First-principles data

| compound | case | theory | remark | effective coordination number in cation layer 7 (counted from the face with the higher vacuum level) | effective coordination number in cation layer 8 (counted from the face with the higher vacuum level) |
|---|---|---|---|---|---|
| free-standing rock-salt (Fm-3m) MgO(100) slab with 8 cation layers | cell: 2×2, cell area: 35 Å², HF uptake: 4 per face per cell | r2SCAN+rVV10 | not checked against measurements; it may have no barrier to the lower form; sensitive to the arrangement of H; only metastable | 6.0 | 5.4 |